At the DFT (PBEsol) level, hafnium sesquioxide in C2/m shows a DOS within ~0.2 eV of E_F of 0.361 states/eV per atom, a Voigt–Reuss–Hill shear modulus of 75.81 GPa, a Hill-averaged Young's modulus of 195.6 GPa, a Poisson's ratio (Hill) of 0.290, an isotropic aggregate V_P of 4.905 km/s and a polycrystalline shear wave velocity of 2.667 km/s.